First-principles data

compound & symmetry & method & largest atomic moment [μB] & magnetisation [T] & size of the spin polarisation at Fermi level [%] & lead of parallel spins over the best other order [meV per magnetic atom] \\
\hline
MnCu & P4/mmm & r²SCAN & 3.92 & 0.00 & 0.0 & -19 \\
YMnNi4 & F-43m & r²SCAN & 4.14 & 0.80 & 73 & 30 \\